DFT results

| Formula | Symmetry | Method | net magnetic moment μ [μ_B/atom] |
|---|---|---|---|
| barium thorium neptunium nitride BaTh2NpN5 | No. 71 | r2SCAN meta-GGA | 0.00 |
| cerium copper sulfide Ce2CuS4 | No. 11 | r2SCAN meta-GGA | 0.01 |
| C24H24Cu2N6O12 | No. 2 | r2SCAN+rVV10 | 0.00 |
| Sc2MnPt9 | P4/mmm | r2SCAN meta-GGA | 0.39 |
| Co2GaGe | P4/mmm | r2SCAN meta-GGA | 0.36 |
| barium copper iron fluoride BaCuFeF7 | No. 9 | r2SCAN+U | 0.00 |
| La4CuGe3 | Pmm2 | r2SCAN meta-GGA | 0.01 |
| Sc3Zr4Al intermetallic | No. 71 | r2SCAN meta-GGA | 0.00 |
| PaHBrCl | R3m | r2SCAN+rVV10 | 0.50 |
| KMnCuAs2 | I-4m2 | r2SCAN meta-GGA | 0.60 |
| thallium nickel rhodium chloride TlNiRhCl6 | No. 149 | r2SCAN+U+rVV10 | 0.00 |
| C14H26CuO20S2 | No. 2 | r2SCAN+rVV10 | 0.02 |
| CaMnO(AsO4) | P212121 | r2SCAN+U | 0.50 |
| iron iridium oxide FeIrO5 | No. 2 | r2SCAN+U | 0.51 |
| Rb2WI2Cl4 | I4/mmm | r2SCAN+U+rVV10 | 0.00 |
| Ca2MnN2 | C2/m | r2SCAN meta-GGA | 0.00 |
| sodium chromium vanadium selenide Na3CrV2Se6 | No. 12 | r2SCAN meta-GGA | 0.58 |
| Ca2Mn2O12Si3 | No. 142 | r2SCAN+U | 0.00 |
| C5H9BCl3CuNO3 | No. 9 | r2SCAN+rVV10 | 0.00 |
| Ti5Bi intermetallic | No. 189 | r2SCAN meta-GGA | 0.01 |
| Hf4Co3Ni intermetallic | No. 166 | r2SCAN meta-GGA | 0.25 |
| CsHgF6 | C2/m | r2SCAN meta-GGA | 0.00 |
| Mg2WMoO6 | P21/c | r2SCAN+U | 0.40 |
| Ba4IrGa intermetallic | No. 15 | r2SCAN meta-GGA | 0.01 |
| CuO6RuTe | No. 15 | r2SCAN meta-GGA | 0.33 |
| rubidium sodium neptunium chloride Rb2NaNpCl6 | No. 14 | r2SCAN+rVV10 | 0.40 |
| scandium cobalt platinum silicide Sc2CoPt3Si4 | No. 115 | r2SCAN meta-GGA | 0.00 |
| manganese niobium vanadium oxide Mn2Nb3VO12 | No. 7 | r2SCAN+U | 0.28 |
| lithium cerium thorium selenide Li3CeTh2Se6 | No. 12 | r2SCAN meta-GGA | 0.00 |
| chromium phosphide Cr8P5 | No. 38 | r2SCAN meta-GGA | 0.00 |
| Tl2ReI4Cl2 | C2/m | r2SCAN+rVV10 | 0.00 |
| iron nickel antimonide FeNiSb6 | No. 12 | r2SCAN meta-GGA | 0.00 |